Calculated properties

When an O atom (bonded to 2 In and 1 Zn; to 3 In and 1 Zn without the defect; 3.87 Å from the defect) at interstitial H (charge -1; as a hydroxyl; nearest metals Ga at 2.5 Å, Ga at 2.6 Å, Zn at 2.6 Å, In at 2.7 Å and Ga at 2.8 Å) in InGaZnO4 (amorphous, quench rate = 270 K/ps) is calculated with LAK on r2SCAN geometries (remark: such values missed their lab check; a learned potential made the glass; it may ionize in a larger cell; metals trap two of the electrons, and in HSE06 such forms are almost never as stable as charge +1; includes a lasting rearrangement of the glass), the C_Q(¹⁷O) is 4.03 MHz.